Calculated properties

According to r²SCAN+rVV10, the reaction O-H* + SiMe(OMe)3 + H2O → O-SiMe(OMe)2* + MeOH + H2O (first ligand exchange) on α-cristobalite SiO<sub>2</sub>(101) with a single-silanol density of 4.9 nm⁻² (simulation box cross-sectional area: 1.63 nm2) has a final-state Si–O bond length (new bond) of 1.64 angstrom.